* GaAs, Si-for-As substitution, under the most favourable growth conditions for the dopant, Δμ_Si = 0 eV and Δμ_As = -0.9 eV relative to the elemental phases: r2SCAN with HSE06 band edges (remark: not checked against measurements) formation energy with Fermi level at valence band top (charge -1) 0.95 eV, formation energy with Fermi level in mid gap 0.27 eV
* the gas-phase reaction Pt(CH3)3Cp → Pt(CH3)2 + cyclo[CH(CH3)CHCHCHCH]: CCSD(T)//PBE0-D3(BJ) (remark: the same calculation in ωB97M-V missed its lab check on main-group barriers) activation enthalpy at 298 K (one step) 190.2 kJ/mol
* polar orthorhombic ZrO₂ whose cation sites are 12.5% Gd and 6.25% Ge, with 3.12% of the O sites vacant to compensate, unstressed, one Zr₂₆Gd₄Ge₂O₆₂ special quasi-random structure, single-domain, long axis labelled 1, positive 3 along the polarization relative to the fluorite parent phase: r2SCAN+rVV10 (remark: not checked against measurements; the polar phase is strongly distorted; functionals disagree widely) piezoelectric constant e33 -0.65 C/m²
* a free-standing (101) film of 8 cation layers cut from polar orthorhombic (Pca21) ZrO2, polar axis c, 1×2 cell, with 1 × (O²⁻ added on the positive face and O²⁻ taken off on the negative face) per 74 Å² cell: r2SCAN+rVV10 (remark: not checked against measurements) mean bond length of O bound to 2 cations (at the polarization's positive face) 2.00 Å, mean Bader charge of O bound to 2 cations (at the polarization's positive face) -1.25 e, mean bond length of O bound to 3 cations (at the polarization's positive face) 2.16 Å, mean Bader charge of O bound to 3 cations (at the polarization's positive face) -1.33 e